Computed values

Within HSE06, the (001) surface of Ca4TiN4 [P-1] (ending in Ca over CaN, from the bulk band edges) is found to have an E_vac − E_VBM of 2.57 eV. A neutral vacancy on the Nb sublattice in HfNbO4 [P21/c, No. 14] (in the niobium-rich limit) was studied in r²SCAN, where its formation energy equals 1.01 eV. Interstitial Pr in aragonite-type praseodymium borate was studied in r2SCAN with HSE06 band edges (remark: 4f levels left out), where its acceptor ionization energy (-/0) equals 5.17 eV, its trap depth Ec − Et (-/0) equals 1.17 eV, its trap level Et − Ev (2-/-) equals 5.29 eV, its trap depth Ec − Et (2-/-) equals 1.05 eV, its trap level Et − Ev (3-/2-) equals 5.84 eV and its trap depth Ec − Et (3-/2-) equals 0.50 eV. Within DD-RSH-CAM, Zn at the Si position in alpha-quartz silica [P3221, No. 154] is found to have a ZPL (e⁻ capture at q = -1) of 5.42 eV, a relaxation energy for electron capture in charge state -1 of 1.71 eV, an average phonon energy for electron capture in charge state -1 of 92 meV, a lower bound on the electron–phonon coupling strength (Huang–Rhys S) for electron capture at defect charge -1 of 18.5, a classical ΔEb for nonradiative electron capture at charge -1 of 2.01 eV and a PL band maximum ħω_max for radiative capture of a CBM electron in charge state -1 of 3.71 eV. ordered ZnSe0.75S0.25(100) [P-43m, No. 215] (a half layer of Zn termination above SeS and, on the other side, a half layer of Zn termination above 2 Se) was studied in r²SCAN, where its mean surface energy γ equals 0.63 J m⁻² and its average tensile surface stress (τ11 + τ22)/2 equals -0.2 N/m. InAl2As3(101) [Cc, No. 9] (As termination above InAl2As, from the bulk band edges) was studied in HSE06, where its E_vac − E_VBM equals 5.58 eV. Within HSE06, CuAlGeS4(001) [I-4, No. 82] (Ge termination above 2 S, from the bulk band edges) is found to have an E_vac − E_VBM of 5.84 eV. Within r2SCAN with HSE06 band edges, K on Ga's site in zinc-blende GaAs [F-43m] (remark: further charges may be stable) is found to have a number of unpaired electrons in the 0 charge state of 0.00, a number of unpaired electrons in the -1 charge state of 1 and a number of unpaired electrons in the -2 charge state of 0.00.